DFT results

* zinc-blende CdS (F-43m), +3% shear strain between [110] and [001]: PBEsol+D3(BJ) computed E_gap 0.87 eV; vs experiment: unstrained CdS (sphalerite, F-43m): band gap = 2.42 eV (298 K)
* Pb₄Cd₂Se₅Te (P3̄m1): HSE12 computed E_gap 0.95 eV
* Ni2CuSn (I4/mmm), -2% biaxial strain in the (001) plane: DFT (PBEsol) computed E_gap 0.00 eV
* BaPt3Ga2 (P6/mmm): HSE06 hybrid DFT computed E_gap 0.00 eV